{"compound": "aluminum nitride", "system": "pair made of interstitial nitrogen and interstitial nitrogen, charge +1, spin 1/2, about C1 symmetry, nucleus: Al with 4 N at 1.85 to 1.88 Å, 2.91 Å from the atom with the most spin", "method": "PBEsol on HSE06 geometries", "²⁷Al quadrupolar coupling constant [MHz]": -4.11, "Voronoi atomic spin population ρ [electrons]": 0.011}